| Crystal | Case | Theory | Remark | Result |
|---|---|---|---|---|
| oxygen vacancy with incorporated fluorine near the interface between amorphous La2O3 and the amorphous SiO2 beneath it | within non-crystalline SiO2, 0.3 Å from interface no. 1 | HISS | one site in one model; a metastable level in HSE06; includes a wider rearrangement of the stack; its depth differs with its charge; the same calculation in HSE06 missed its lab check | (0/-1) charge transition level above the VBM of amorphous La2O3 3.47 eV |
| oxygen vacancy with incorporated hydrogen near the interface between amorphous La2O3 and the amorphous HfO2 beneath it | within non-crystalline HfO2, 0.5 Å from interface no. 1 | TASK | one site in one model; the same calculation in HSE06 missed its lab check | (+1/-1) charge transition level above the VBM of amorphous La2O3 3.69 eV |